Calculated properties

According to DFT-r2SCAN, the barium silver antimonide BaAgSb in P63/mmc, hexagonal has a magnetic moment per atom of 0.00 μ_B/atom.

According to Boltzmann equation in the hybrid HSE06, Cu2Si2O5 in I4/mmm (temperature: 300) (remark: relaxed again to a c axis 42% longer than its try's) has an average fractional linewidth Γ/ω at room temperature from the HSE06 phonon BTE of 20.81 %.

According to DFT-r2SCAN, the sodium magnesium indium sulfide NaMg6InS8 in Fm-3m, cubic has a V/N of 18.3 Å³ per atom.

According to r2SCAN+U, the manganese gallium chromium oxide Mn2Ga3CrO8 in R-3m, rhombohedral has a ρ of 5.47 g/cc and a decomposition energy ΔEd (compound minus competing phases) of 1 meV per atom.

At the DFT-r2SCAN level, the (11-1) facet of titanium nitride Ti5N2 in C2/c, monoclinic shows a surface energy σ of 2.40 J/m2.

According to DFT-r2SCAN, the cesium barium antimonide Cs2BaSb in F-43m, cubic has a magnetic moment per atom of 0.00 μ_B/atom.

At the DFT-r2SCAN level, zinc molybdate in C2/m, monoclinic shows a B0 of 135 GPa.

According to DFT-r2SCAN, HfTiSi in P-62m has a phonon-limited resistivity along the most conductive direction at room temperature of 13.41 micro-ohm cm, a resistivity anisotropy ρ_max/ρ_min of 4.35, a r2SCAN electron-phonon resistivity at 77 K in the Ziman approximation of 3.08 micro-ohm cm, a phonon-limited (1/ρ)(dρ/dT) at room temperature from r2SCAN of 0.396 % per K, a Drude relaxation time at room temperature (r2SCAN) of 22.3 fs and a r2SCAN plasma frequency of 2.82 eV.